First-principles data

CdI2-type SiS2
functional: r2SCAN meta-GGA
remark: doubtful: it includes the strain energy of another functional's geometry
E − E(Ibam): 133.1 meV/atom

SiSe2 (P63/mmc)
functional: PET-OMat-S (machine-learned potential)
remark: doubtful: it includes the strain energy of another functional's geometry
E − E(Ibam): 495.1 meV/atom